Calculated properties

Task: estimate the DD-r²SCAN result for the Sc–O complex (ScGa–ON) in hexagonal GaN (in its lowest form at each charge) (remark: not checked against measurements).
Answer: relaxation volume (charge +1, Fermi level at the valence band top) 5.7 Å³, relaxation volume (charge +1, Fermi level at the conduction band bottom) 11.8 Å³, slope of the formation energy with tensile biaxial strain in the (001) plane (charge +1, Fermi level at the valence band top) -184 meV/%, slope of the formation energy with tensile strain under uniaxial stress along [100] (charge +1, Fermi level at the valence band top, minimum over orientations) -68 meV/% and slope of the formation energy with tensile strain under uniaxial stress along [100] (charge +1, Fermi level at the valence band top, maximum over orientations) -50 meV/%

Q: What does DFT-r2SCAN give for Fe in an interstitial position (Fe(i)) in rutile SnO2 (space group P4_2/mnm) (in the lowest form on its migration path) (remark: not checked against measurements)?
A: The relaxation volume (charge +3, Fermi level at the valence band top) is 10.6 Å³ and the relaxation volume (charge +3, Fermi level at the conduction band bottom) is 36.3 Å³.

Task: estimate the DD-r²SCAN result for the Y–La complex (YHf–LaHf) in ordered Hf0.5Zr0.5O2 (space group Pc) (an ordered alloy, in its lowest form at each charge) (remark: the pair may not be bound; not checked against measurements).
Answer: relaxation volume (charge -2, Fermi level at the valence band top) 23.1 Å³, relaxation volume (charge -2, Fermi level at the conduction band bottom) 18.8 Å³, slope of the formation energy with tensile biaxial strain in the (001) plane (charge -2, Fermi level at the valence band top) -404 meV/% and slope of the formation energy with tensile strain under uniaxial stress along [100] (charge -2, Fermi level at the valence band top) -67 meV/%

Q: What does DFT-HSE06 give for the N–As complex (NC–AsSi) in 4H-SiC (in its lowest form at each charge) (remark: not checked against measurements)?
A: The relaxation volume (charge 0) is 5.2 Å³, the slope of the formation energy with tensile biaxial strain in the (001) plane (charge 0) is -195 meV/%, the slope of the formation energy with tensile strain under uniaxial stress along [100] (charge 0, minimum over orientations) is -129 meV/% and the slope of the formation energy with tensile strain under uniaxial stress along [100] (charge 0, maximum over orientations) is 26 meV/%.

Q: What does DD-r²SCAN give for the Ta–Lu complex (TaHf–LuHf) in baddeleyite-type HfO2 (in its lowest form at each charge) (remark: not checked against measurements)?
A: The relaxation volume (charge -1, Fermi level at the valence band top) is 4.6 Å³ and the relaxation volume (charge -1, Fermi level at the conduction band bottom) is 3.3 Å³.

Q: What does DD-r²SCAN give for C on O's site next to Fe on Ga's site in beta-Ga2O3 (space group C2/m) (in its lowest form at each charge) (remark: not checked against measurements)?
A: The relaxation volume (charge +1, Fermi level at the valence band top) is 6.5 Å³ and the relaxation volume (charge +1, Fermi level at the conduction band bottom) is 13.6 Å³.

Task: estimate the DD-r²SCAN result for the S–Li complex (SN–LiAl) in w-AlN (in its lowest form at each charge) (remark: not checked against measurements).
Answer: relaxation volume (charge +1, Fermi level at the valence band top) 13.4 Å³, relaxation volume (charge +1, Fermi level at the conduction band bottom) 20.4 Å³, slope of the formation energy with tensile biaxial strain in the (001) plane (charge +1, Fermi level at the valence band top) -240 meV/%, slope of the formation energy with tensile strain under uniaxial stress along [100] (charge +1, Fermi level at the valence band top, minimum over orientations) -90 meV/% and slope of the formation energy with tensile strain under uniaxial stress along [100] (charge +1, Fermi level at the valence band top, maximum over orientations) -76 meV/%

Q: What does DD-r²SCAN give for the H–Au complex (H(i)–Au(Si)) in Si-I (in its lowest form at each charge) (remark: the spin is unsure)?
A: The relaxation volume (charge 0) is 6.3 Å³, the slope of the formation energy with tensile biaxial strain in the (001) plane (charge 0, minimum over orientations) is -106 meV/%, the slope of the formation energy with tensile biaxial strain in the (001) plane (charge 0, maximum over orientations) is -21 meV/%, the slope of the formation energy with tensile strain under uniaxial stress along [110] (charge 0, minimum over orientations) is -90 meV/% and the slope of the formation energy with tensile strain under uniaxial stress along [110] (charge 0, maximum over orientations) is -3 meV/%.

Q: What does DFT-r2SCAN give for one S atom captured by the Ir monovacancy in IrSi (space group Pnma) (S next to 4 Si and 1 Ir) (remark: rough, from a coarse k-mesh)?
A: The relaxation volume is 6.9 Å³.

Task: estimate the DFT-r2SCAN result for one C atom captured by the Si monovacancy in TaSi2 (space group P6_222) (C next to 5 Si and 5 Ta) (remark: rough, from a coarse k-mesh).
Answer: relaxation volume -6.6 Å³

Q: What does DFT-HSE06 give for a Ni dopant on an Al site (NiAl) in zinc-blende AlAs (space group F-43m) (in its lowest form at each charge) (remark: not checked against measurements)?
A: The relaxation volume (charge 0) is -5.0 Å³, the slope of the formation energy with tensile biaxial strain in the (001) plane (charge 0) is 25 meV/% and the slope of the formation energy with tensile strain under uniaxial stress along [110] (charge 0) is 12 meV/%.

Q: What does DFT-r2SCAN give for He in an interstitial position (He(i)) in rutile GeO2 (space group P4_2/mnm) (in the lowest form on its migration path) (remark: not checked against measurements)?
A: The relaxation volume (charge 0) is 3.9 Å³.

Task: estimate the DFT-r2SCAN result for In on As's site in CuAu-I ordered InGaAs2 (space group P-4m2) (an ordered alloy, in its lowest form at each charge) (remark: not checked against measurements).
Answer: relaxation volume (charge 0) 11.0 Å³, slope of the formation energy with tensile biaxial strain in the (001) plane (charge 0) 39 meV/%, slope of the formation energy with tensile strain under uniaxial stress along [100] of the tetragonal cell (charge 0, minimum over orientations) -72 meV/% and slope of the formation energy with tensile strain under uniaxial stress along [100] of the tetragonal cell (charge 0, maximum over orientations) 111 meV/%

Task: estimate the DFT-HSE06 result for the La–Ge complex (LaZr–GeZr) in monoclinic ZrO2 (in its lowest form at each charge) (remark: the pair may not be bound; not checked against measurements).
Answer: relaxation volume (charge -3, Fermi level at the valence band top) 25.8 Å³, relaxation volume (charge -3, Fermi level at the conduction band bottom) 27.5 Å³, slope of the formation energy with tensile biaxial strain in the (001) plane (charge -3, Fermi level at the valence band top) -383 meV/% and slope of the formation energy with tensile strain under uniaxial stress along [100] (charge -3, Fermi level at the valence band top) -246 meV/%

Task: estimate the DD-r²SCAN result for the Zr–Al complex (ZrLa–AlLa) in A-La2O3 (in its lowest form at each charge) (remark: not checked against measurements).
Answer: relaxation volume (charge +1, Fermi level at the valence band top) -10.4 Å³, relaxation volume (charge +1, Fermi level at the conduction band bottom) -9.9 Å³, slope of the formation energy with tensile biaxial strain in the (001) plane (charge +1, Fermi level at the valence band top) 419 meV/%, slope of the formation energy with tensile strain under uniaxial stress along [100] (charge +1, Fermi level at the valence band top, minimum over orientations) 70 meV/% and slope of the formation energy with tensile strain under uniaxial stress along [100] (charge +1, Fermi level at the valence band top, maximum over orientations) 88 meV/%

Q: What does DFT-r2SCAN give for Al on Zn's site next to interstitial H in ZnTe (space group F-43m) (in its lowest form at each charge) (remark: the pair may not be bound; not checked against measurements)?
A: The relaxation volume (charge +2, Fermi level at the valence band top) is 27.7 Å³, the relaxation volume (charge +2, Fermi level at the conduction band bottom) is 60.0 Å³, the slope of the formation energy with tensile biaxial strain in the (001) plane (charge +2, Fermi level at the valence band top, minimum over orientations) is -86 meV/%, the slope of the formation energy with tensile biaxial strain in the (001) plane (charge +2, Fermi level at the valence band top, maximum over orientations) is -75 meV/%, the slope of the formation energy with tensile strain under uniaxial stress along [110] (charge +2, Fermi level at the valence band top, minimum over orientations) is -51 meV/% and the slope of the formation energy with tensile strain under uniaxial stress along [110] (charge +2, Fermi level at the valence band top, maximum over orientations) is -34 meV/%.